First-principles data

At the r2SCAN on HSE06 geometries level, the Be_Al-Be_Al associate in AlN (charge -1, spin 1/2, about Cs symmetry, nucleus: N with 1 Be at 1.84 Å and 3 Al at 1.86 Å, 2.75 Å from the atom with the most spin) shows a CQ(¹⁴N) of 0.52 MHz and a Voronoi atomic spin population ρ of 0.077 electrons.